First-principles data

1. Rh(111) (clean surface), surface Rh atom (bonded to 9 Rh, and to C of the adsorbate; 0.1 Å above the adsorbate-free surface's top heavy atom) beside intact adsorbed pyridine, 1.01 nm⁻² coverage: r2SCAN+rVV10 shortest bond length Rh-Rh 2.69 Å, longest bond length Rh-Rh 2.74 Å, bond length Rh-C (to the adsorbate) 2.19 Å